Simulation summary

Compound & Space group & Case & Functional & Cubic forces at classical thermal displacements percent of harmonic & Four phonon percent of heat carrying phonons scattering & Tunnelling percent of conductivity \\
\hline
ordered Sc$_{0.25}$Al$_{0.75}$N & Cm & 600 K & DFT-r2SCAN & 18 & 5 & 1 \\